First-principles data

* Ni₇Ge₄ [#187]: DFT (r2SCAN) bulk resistivity times mean free path along the axis where the product is largest 16.6 ×10⁻¹⁶ Ω m²
* Pd₈Si₂As [#12]: DFT (r2SCAN) unscreened Drude plasma energy 4.76 eV, minimum unscreened plasma energy over polarizations 3.79 eV, lowest-energy plasmon 17.42 eV, localised surface plasmon Q factor (−ε1/ε2) for 633 nm light 0.05, solar absorptivity of the opaque material 41 %, luminous transmittance of a 10 nm thick film 25 %
* PbLi₂Rb₃Cl₉ [#164]: r²SCAN+rVV10 V/N 26.6 Å³/atom
* VSrCsS₄ [#11]: DFT (r2SCAN) r2SCAN Eg w/o SOC 1.70 eV
* Fe₂HgS₂ [#139]: r²SCAN+rVV10 in-plane electron effective mass m*ab 1.3 m₀, electron effective mass along [001] 28 m₀
* K₂ZnSe₂O₆ [#166]: r²SCAN shifted to the HSE06 gap E_onset (direct absorption, α = 1/μm) 6.00 eV, computed blueshift of the absorption onset from the bandgap 0.04 eV, E_onset (direct absorption, α = 10/μm) 6.14 eV, direct contribution to the absorption coefficient at 589 nm 0.00 per μm, η_max of an ideal 0.5 μm thick solar cell (direct transitions only) 0.0 %
* C36H42O2 [P-1]: hybrid DFT (HSE06) computed band-gap energy 2.62 eV
* LaZnSbO [R-3m]: DFT (r2SCAN) principal component of the electric field gradient at the oxygen site -2.16 ×10²¹ V/m², EFG asymmetry parameter η at the O site 0.00, absolute value of eQV_zz/h at the oxygen nucleus 1.34 MHz, max. NQR freq. (O) 0.402 MHz
* ScGdCl₆ [#5]: r²SCAN+rVV10 heat of formation -2.56 eV per atom
* Bi2NiTiO6 [P21/c]: r²SCAN+U elastic constant C11 266 GPa, elastic constant C12 135 GPa, elastic constant C13 130 GPa, elastic constant C22 239 GPa, elastic constant C23 128 GPa, elastic constant C33 268 GPa
* PtNiO₃ [#148]: r²SCAN+U heat of formation -0.92 eV per atom
* FeMnTi₂ [#123]: DFT (r2SCAN) intensity reflection coefficient at 450 nm 54 %, intensity reflection coefficient at 550 nm 53 %, intensity reflection coefficient at 633 nm 51 %, intensity reflection coefficient at 650 nm 51 %
* CrSbTe [#198]: DFT (r2SCAN) saturation magnetization 0.47 T
* UNa₂Te₃ [#12]: r²SCAN+rVV10 uranium 6d occupation number per atom 2.4, uranium 5f occupation number per atom 2.9, EF-referenced center of mass of the occupied U 5f partial DOS -0.85 eV, tellurium 5s occupation number per atom 1.7, EF-referenced center of mass of the occupied Te 5s partial DOS -10.57 eV, tellurium 5p occupation number per atom 4.6
* Pd₆CeLa [#123]: DFT (r2SCAN) V/N 18.1 Å³/atom
* V₅FeTe₁₂ [#11]: r²SCAN+rVV10 heat of formation -0.38 eV per atom
* In₃PtY₃Ge₂ [#189]: DFT (r2SCAN) N(EF) 0.45 per eV per atom
* CuRu₄Y₅ [#123]: DFT (r2SCAN) bulk modulus K 105 GPa
* Th₂BeSrN₄ [#63]: DFT (r2SCAN) Bader volume averaged over Sr sites 18.5 Å3, Bader volume averaged over Be sites 2.0 Å3, Bader volume averaged over Th sites 18.8 Å3, Bader volume averaged over N sites 17.7 Å3
* BaCu2Zn3 [P6/mmm]: DFT (r2SCAN) mean Bader charge on barium atoms 1.12 e, mean Bader charge on copper atoms -0.34 e, mean Bader charge on zinc atoms -0.15 e
* LaAgSn2Te4 [P2/m]: r²SCAN+rVV10 Bader volume averaged over Ag sites 22.7 Å3, Bader volume averaged over La sites 23.6 Å3, Bader volume averaged over Sn sites 25.6 Å3, Bader volume averaged over Te sites 39.2 Å3
* MnNaRb₃Cl₆ [#166]: r²SCAN+U+rVV10 principal component of the electric field gradient at the chlorine site 4.01 ×10²¹ V/m², EFG asymmetry parameter η at the Cl site 0.04, absolute value of eQV_zz/h at the chlorine nucleus 7.92 MHz, max. NQR freq. (Cl) 3.96 MHz
* TiTeSe₄ [#74]: r²SCAN+rVV10 mean Bader charge on titanium atoms 1.73 e, mean Bader charge on tellurium atoms 0.93 e, mean Bader charge on selenium atoms -0.67 e
* Rb₆I₂Br₃ [#12]: r²SCAN+rVV10 number of electrons outside the atoms per formula unit 0.48